r2SCAN+rVV10 run on ordered Zr0.25Hf0.75O2 (Cmmm) finished: computed minimum direct energy gap = 4.337 eV